First-principles data

compound; symmetry; method; result
La6ZnSe5; C2/m; r2SCAN+rVV10; ρλ along the worst axis 32.3 ×10⁻¹⁶ Ω m²
Nb2VW; P4/mmm, #123; r²SCAN; unsigned on-site spin magnetic moment (V, w/ SOC) 1.41 Bohr magnetons
RbLaTa2O7; P4/mmm; r²SCAN; "formation energy relative to the convex hull 14 meV/atom; energy of cohesion 6.88 eV per atom; ρ_calc 6.87 g/cc; ΔHf (incl. SOC) -3.202 eV per atom"
MnFe7(PO4)8; Pm, #6; r2SCAN+U; "shear modulus 51.9 GPa; E 121 GPa; Poisson's ratio ν 0.16; ρ_calc 3.64 g/cc; K 59.5 GPa; universal anisotropy index (5G_V/GR + KV/KR − 6) 0.35"
BaLaPd4In2; P-6m2, #187; r²SCAN; "absolute value of eQV_zz/h at the lanthanum nucleus 28.8 MHz; highest-frequency La NQR line 6.17 MHz; In-site Vzz 19.7 ×10²¹ V/m²; In quadrupolar asymmetry parameter ηQ 0.00; absolute value of eQV_zz/h at the indium nucleus 367 MHz; highest-frequency In NQR line 61.2 MHz"
V5O12; P1, #1; r2SCAN+U; "hole effective mass mh* at 15° to the [101] axis 2.3 m_e; hole effective mass mh* at 29° to the [1−1−1] axis 3.2 m_e; hole effective mass mh* at 19° to the [110] axis 15 m_e"
Sc5Au4Sn; P4/mmm, #123; r²SCAN; "unscreened Drude ħω_p 4.32 eV; lowest principal unscreened plasma frequency 3.40 eV; lowest bulk plasmon energy 12.49 eV; negative of the ratio of the real to the imaginary part of the permittivity at 633 nm 0.25; absorptance averaged over the solar spectrum in the opaque limit 43 %; daylight transmission at 10 nm thickness 41 %"
Ca2Al2Ge3; C2/m, #12; r²SCAN; density of states at the Fermi energy 0.31 per eV per atom
C4H5O4NS; P-1; r2SCAN+rVV10; "dNN(H–N) 1.05 Å; dNN(C–H) 1.08 Å; dNN(C–O) 1.23 Å; dNN(C–C) 1.35 Å; dNN(O–S) 1.42 Å"
FrHS3; P21, #4; r2SCAN+rVV10; "average Bader volume per Fr atom 41.9 Å^3; average Bader volume per H atom 4.7 Å^3; average Bader volume per S atom 30.4 Å^3"
Ra2Ag3CuSn2S8; P1, #1; r2SCAN+rVV10; ΔHf -0.91 eV per atom
La2MnIr4Ga3; P-4m2, #115; r²SCAN; "second-order elastic constant C11 210 GPa; second-order elastic constant C12 86.1 GPa; second-order elastic constant C13 118 GPa; second-order elastic constant C33 193 GPa; second-order elastic constant C44 37.2 GPa; second-order elastic constant C66 44.3 GPa"
Sr5Pb3F; I4/mcm, #140; r²SCAN; "average Bader volume per Sr atom 22.7 Å^3; average Bader volume per Pb atom 57.9 Å^3; average Bader volume per F atom 16.7 Å^3"
Sr2Au2SbAs; P-6m2, #187; r2SCAN+rVV10; "second-order elastic constant C11 144 GPa; second-order elastic constant C12 67.5 GPa; second-order elastic constant C13 25.9 GPa; second-order elastic constant C33 74.4 GPa; second-order elastic constant C44 27.9 GPa"
Mn4AuAlC2; P-6m2, #187; r²SCAN; "reflectivity (450 nm) 49 %; reflectivity (550 nm) 51 %; reflectivity (633 nm) 57 %; reflectivity (650 nm) 58 %"
MnAgZn2; P4/mmm, #123; r²SCAN; "absorptive part of the interband relative permittivity at 3 eV 8.7; absorptive part of the interband relative permittivity at 5 eV 6.0"
Li2CuCl3; Imm2, #44; r²SCAN; theoretical direct gap Eg^dir 2.72 eV
Sr2Au3SnGe4; P-4m2, #115; r²SCAN; "dNN(Au–Ge) 2.52 Å; dNN(Sn–Ge) 2.76 Å; dNN(Sr–Ge) 3.44 Å"
ZrZnGaAl; Pmmm, #47; r²SCAN; density of states at the Fermi energy 0.22 per eV per atom
Cu3Au8Al2; Cmmm; r²SCAN; ρλ along the worst axis 11.5 ×10⁻¹⁶ Ω m²
barium triflate; C2/c, #15; r2SCAN+rVV10; "5p-projected electron count per Ba site in the occupied bands 6.0; DOS-weighted average of E − E_VBM over occupied Ba 5p states -9.90 eV; 2p-projected electron count per C site in the occupied bands 1.6; DOS-weighted average of E − E_VBM over occupied C 2p states -7.62 eV; 3p-projected electron count per S site in the occupied bands 1.6; DOS-weighted average of E − E_VBM over occupied S 3p states -6.05 eV"
NbIrZn2; F-43m, #216; r²SCAN; bulk modulus 197 GPa
BiScGeO5; C2/c, #15; r2SCAN + spin-orbit coupling; r2SCAN+SOC band gap 2.65 eV
Ni5Ge; C2/m, #12; r²SCAN; "Fermi-level DOS projected onto Ni 3d orbitals (per eV per Ni atom) 0.97; Fermi-level DOS projected onto Ge 4s orbitals (per eV per Ge atom) 0.072; Fermi-level DOS projected onto Ge 4p orbitals (per eV per Ge atom) 0.20"